{"formula": "Pd3Se5Cl", "sg": "P-1", "xc": "r²SCAN+rVV10", "computed band gap [eV]": 0.67}
{"formula": "CsTlSnBr6", "sg": "F-43m", "xc": "HSEsol", "computed band gap [eV]": 2.33}
{"formula": "SrZrTeO6", "sg": "P312", "xc": "r2SCAN", "computed band gap [eV]": 3.43}
{"formula": "alpha-Na2PtO3", "sg": "C2/c", "xc": "r2SCAN", "computed band gap [eV]": 1.90}